Calculated properties

| crystal | system | theory | remark | XPS chemical shift ΔEb of the Zn 2p level relative to its mean in the defect-free film [eV] |
|---|---|---|---|---|
| a-InGaZnO₄ cooled at a rate of 270 × 10¹² K/s | Zn atom (neighbours O at 1.93, 1.94, 1.97 and 2.11 Å; nearest metal Ga at 3.08 Å; 2.49 Å from the defect) at interstitial H (charge +1; as a hydroxyl; nearest metals Zn at 2.5 Å, Zn at 2.5 Å, In at 2.7 Å, Ga at 3.0 Å and Ga at 3.0 Å) | HSE06 ΔSCF on r2SCAN geometries | not checked against measurements; a learned potential made the glass; without the cell's charged background, about 0.2 eV higher per unit of positive charge | 0.48 |
| amorphous In-Ga-Zn-O (In:Ga:Zn = 1:1:2) | Zn atom (with a share of the trapped electrons; neighbours O at 1.93, 2.01 and 2.04 Å; nearest metal Zn at 2.47 Å; 2.51 Å from the defect) at interstitial H (charge -1; as a hydroxyl; nearest metals Ga at 2.3 Å, Zn at 2.4 Å, Zn at 2.5 Å, Ga at 2.6 Å and In at 2.8 Å) | r2SCAN ΔSCF | not checked against measurements; a learned potential made the glass; metals trap two of the electrons, and in HSE06 such forms are almost never as stable as charge +1; includes a lasting rearrangement of the glass; without the cell's charged background, about 0.2 eV higher per unit of positive charge | 0.01 |
| amorphous In-Zn-O with In:Zn = 1:3 | Zn atom (neighbours O at 1.98, 1.99, 2.00 and 2.01 Å; nearest metal Zn at 2.81 Å), pristine structure from quench run 4 | r2SCAN ΔSCF | not checked against measurements; a learned potential made the glass | -0.28 |